{"compound": "TlHIBr", "space_group": "Ima2", "method": "HSE06", "remark": "doubtful: it includes the strain energy of another functional's geometry", "energy of mixing from TlHBr2 and TlHI2 in the I4/mcm structure [meV/atom]": -6.220}
{"compound": "Tl2H2I3Br", "space_group": "Fmm2", "method": "HSE06", "remark": "doubtful: it includes the strain energy of another functional's geometry", "energy of mixing from TlHBr2 and TlHI2 in the I4/mcm structure [meV/atom]": -2.167}